First-principles data

Calculations on LiGeSeS in P2$_{1}$/c with r2SCAN+D4 yield a V/N of 23.1 Å³/atom.
Calculations on C14 CeOs$_{2}$ in P6$_{3}$/mmc with r2SCAN yield a V/N of 18.2 Å³/atom.
Calculations on Nb$_{4}$SiC$_{3}$ in P6$_{3}$/mmc with r2SCAN yield a V/N of 12.6 Å³/atom.
With r2SCAN+rVV10, we obtain for SrSn2Se5 in Pbam a V/N of 28.0 Å³/atom.
With r2SCAN+rVV10, we obtain for Li$_{6}$Bi$_{7}$Te$_{14}$ in P$\bar{3}$m1 a V/N of 29.8 Å³/atom.
With r2SCAN, we obtain for ScCu$_{4}$Au in F$\bar{4}$3m a V/N of 13.7 Å³/atom.
With r2SCAN+rVV10, we obtain for PdAlTe2 in P2/m a V/N of 25.9 Å³/atom.
Calculations on W$_{2}$As$_{3}$ in C2/m with r2SCAN yield a V/N of 17.5 Å³/atom.
With r2SCAN+rVV10, we obtain for RbPaSb$_{2}$ in R$\bar{3}$m a V/N of 37.3 Å³/atom.
With r2SCAN, we obtain for SrZr$_{5}$SbN$_{3}$ in I$\bar{4}$m2 a V/N of 18.6 Å³/atom.
Calculations on NaSrTaSiO$_{6}$ in F$\bar{4}$3m with HSE06 yield a V/N of 10.7 Å³/atom.
Calculations on Pb$_{2}$AcIClF$_{5}$ in C2 with r2SCAN+rVV10 yield a V/N of 19.3 Å³/atom.
With r2SCAN, we obtain for RbMo2O4 in P2_1/m a V/N of 14.2 Å³/atom.
Calculations on NaGdBr4 in P2/c with r2SCAN yield a V/N of 33.1 Å³/atom.
Calculations on Ta3SbSe6 in P6322 with r2SCAN yield a V/N of 23.0 Å³/atom.
Calculations on K$_{2}$TiSb$_{2}$S$_{6}$ in P$\bar{3}$ with r2SCAN+rVV10 yield a V/N of 25.6 Å³/atom.
With r2SCAN, we obtain for Ca3SnSe4 in P2/c a V/N of 26.7 Å³/atom.
Calculations on Nb$_{2}$Ag$_{2}$Hg$_{7}$Pb$_{5}$S$_{4}$ in Pm with r2SCAN yield a V/N of 24.6 Å³/atom.
Calculations on NaU$_{2}$Hf$_{4}$P$_{7}$ in P6$_{3}$/mmc with r2SCAN yield a V/N of 20.1 Å³/atom.
Calculations on Li$_{2}$FeCrO$_{4}$ in C2/m with HSE06 yield a V/N of 8.9 Å³/atom.
Calculations on ScRhGe in Ima2 with r2SCAN yield a V/N of 16.4 Å³/atom.
Calculations on Ta$_{11}$W$_{5}$Pb in P4/nmm with r2SCAN+rVV10 yield a V/N of 17.9 Å³/atom.
Calculations on CsNb12C6O6 in P-31m with r2SCAN yield a V/N of 15.1 Å³/atom.
Calculations on Sr24MnNbW6N32 in Cm, monoclinic (spin polarisation off) with r2SCANh yield a V/N of 19.2 Å³/atom.